First-principles data

Task: estimate the HSE06 on r²SCAN geometries result for an O atom (bonded to 2 In and 1 Zn; 3.65 Å from the defect) at interstitial H (charge -1; as a hydroxyl; nearest metals Zn at 2.5 Å, In at 2.7 Å, In at 2.8 Å, Ga at 2.9 Å and Zn at 2.9 Å) in In-Ga-Zn oxide (amorphous, 2:2:1 metal atomic ratio) (remark: such values missed their lab check; a learned potential made the glass; it may ionize in a larger cell; metals trap two of the electrons, and in HSE06 such forms are almost never as stable as charge +1; includes a lasting rearrangement of the glass).
Answer: ¹⁷O quadrupolar coupling constant C_Q 4.90 MHz

Q: What does HSE06 hybrid DFT give for a Co_Ga center in IGZO in P2/m (Ga and Zn ordered in rows, charge 0, spin 2, about Cs symmetry, nucleus: O with 1 Co at 1.87 Å, 1 Ga at 1.89 Å and 1 Zn at 2.01 Å, 1.87 Å from the atom with the most spin, mean of 2 alike)?
A: The net p-electron spin within the atom's projector augmented-wave sphere is 0.156 electrons.

Q: What does optB86b-vdW on r²SCAN geometries give for Ti_i migration in molybdenum mononitride in Pnma (axes b < c < a) (remark: not checked against measurements; the perfect host can distort, which makes this less sure)?
A: The migration barrier Em (∥ [100]) is 1.47 eV, the Em (3D) is 2.23 eV and the solution energy at the highest saddle point, relative to bulk Ti is 6.85 eV.

Task: estimate the GGA-PBEsol result for the band of the antisymmetric C-H stretch of CH3 bonded to N (the higher in wavenumber of 2 such; 3 modes per cell) at the reacting site after the step Ge-H* + Hf(NMe2)4 → Ge-Hf(NMe2)3* + HNMe2 on Ge(100)-(2×1) with the dangling bond of each dimer atom saturated by H (1.3 nm² cell) (remark: the product may have lower forms).
Answer: intensity-weighted mean harmonic frequency 3012 cm-1